DFT results

fluorinated (0001)-oriented α-Al2O3 slab with 15.3 F atoms per nm² in bridging positions / HSE06 ΔSCF on r2SCAN+rVV10 geometries (remark: its lab check passed, but had no case like this; its calibration, in a metal, may not carry over) / interior Al 2p3/2 BE (depth ≈ 3 Å, vs. E_vac, one-point calibration to experiment) 81.37 eV